Simulation summary

Calculations on an O atom (neighbours Ga at 1.84 Å (which has 4 O), Zn at 1.94 Å (4 O), Zn at 2.04 Å (4 O); 2.88 Å from the defect) at an O vacancy (charge +1; the missing O was bonded to 1 Ga and 2 Zn; nearest metals Ga at 1.7 Å, Zn at 2.0 Å, Zn at 2.3 Å, Ga at 3.2 Å and Ga at 3.5 Å) in a-Ga-Zn-O (cation ratio Ga:Zn = 1:2) with r²SCAN (remark: not checked against measurements; a learned potential made the glass; this form is never the stable one in HSE06) yield a ¹⁷O isotropic hyperfine coupling constant of -66.4 MHz, an oxygen-17 principal hyperfine parameter A of smallest magnitude of -57.4 MHz, a ¹⁷O hyperfine principal value (intermediate in magnitude) of -57.6 MHz and a ¹⁷O hyperfine coupling Azz (largest-magnitude principal value) of -84.2 MHz.